Simulation summary

With r2SCAN meta-GGA, we obtain for In2GaPAs2 (space group P3m1) a bulk modulus B of 64 GPa. With DFT-LDA, we obtain for VPtSi (vanadium platinum silicide) (space group F-43m) (using the VNiSi cell parameters) an electronic density of states near the Fermi level (within about 0.2 eV) of 1.027 states/eV per atom, an avg. Fermi velocity vF of 2.368 10⁵ m/s, a spin polarization P close to the Fermi level of 3.47 % and a maximum atom-resolved spin moment of 0.167 μB.